Simulation summary

Calculations on the neutral Ba self-interstitial in Ba$_6$PtS$_5$ in C2/m, monoclinic (36 atoms per supercell, pure elements as reference) with PBEsol yield a formation energy of 2.6 eV.
With PBEsol, we obtain for a neutral missing Sc atom (site 1 of 2) in Sc$_3$Hf$_2$ZrN$_6$ in C2/m, monoclinic (36 atoms per supercell, pure elements as reference) a formation energy of 4.4 eV.
With vdW-DF-C09, we obtain for a neutral missing O atom in CsTiO$_6$I in P312, trigonal (27 atoms per supercell, pure elements as reference) (remark: doubtful: it includes the strain energy of another functional's geometry) a formation energy of 1.1 eV.
With r²SCAN, we obtain for a neutral I vacancy in CsVI3 in P63/mmc (30-atom cell, from the pure elements) (remark: not the ground state) a formation energy of 3.1 eV.
With r2SCAN+D3(BJ), we obtain for a neutral H interstitial in PH4Br in P4/nmm (48-atom cell, from the pure elements) a formation energy of 2.4 eV.
With LDA, we obtain for a neutral Sb antisite on the P site (site 3 of 4) in In$_8$P$_4$As$_3$Sb in P3m1, trigonal (48 atoms per supercell, pure elements as reference) (remark: doubtful: it includes the strain energy of another functional's geometry) a formation energy of 0.1 eV.
With r²SCAN, we obtain for a neutral Ba vacancy in BaPt2Zn2 in I4/mmm (25-atom cell, from the pure elements) a formation energy of 3.9 eV.
With HSE06, we obtain for the neutral Hg self-interstitial in Cd$_3$Hg$_3$SeTe$_5$ in P3m1, trigonal (36 atoms per supercell, pure elements as reference) (remark: doubtful: it includes the strain energy of another functional's geometry) a formation energy of 1.0 eV.